Calculated properties

Calculations on CHCHCHCHCHCHO adsorbed on the Rh (111) facet with rev-vdW-DF2 yield a shortest C–Rh bond length between adsorbate and surface of 2.00 Å, a shortest O–Rh bond length between adsorbate and surface of 2.15 Å, a longest C-C bond length in the adsorbate of 1.46 Å and a d(C–O) in the adsorbate of 1.35 Å.